Computed values

formula	functional	remark	static dielectric constant
amorphous Sn50Hf30Si20 oxide	DFT (r2SCAN)	a learned potential made the glass	12.7
amorphous tantalum scandium oxide (Ta<sub>0.92</sub>Sc<sub>0.08</sub>O<sub>2.42</sub>)	DFT (r2SCAN)	a learned potential made the glass	18.0
amorphous indium zinc silicon tin oxide (Zn/(In+Zn+Si+Sn) = 0.34, Si/(In+Zn+Si+Sn) = 0.06, Sn/(In+Zn+Si+Sn) = 0.06)	DFT (r2SCAN)	a learned potential made the glass	14.0
amorphous hafnium aluminum lanthanum tantalum oxide (Al/(Hf+Al+La+Ta) = 0.24, La/(Hf+Al+La+Ta) = 0.16, Ta/(Hf+Al+La+Ta) = 0.12)	DFT (r2SCAN)	a learned potential made the glass	17.7
amorphous tantalum yttrium oxide (Ta<sub>0.86</sub>Y<sub>0.14</sub>O<sub>2.36</sub>)	DFT (r2SCAN)	a learned potential made the glass	20.3
amorphous Sb46Se33Te21	DFT (r2SCAN)	a learned potential made the glass	41.7
amorphous AlSiHfON (28.7 at.% Al, 8.9 at.% Si, 2.8 at.% Hf, 45.9 at.% O and 13.7 at.% N)	DFT (r2SCAN)	a learned potential made the glass	9.41
amorphous Al55La23Mg22 oxynitride with 7% N	DFT (r2SCAN)	a learned potential made the glass	13.0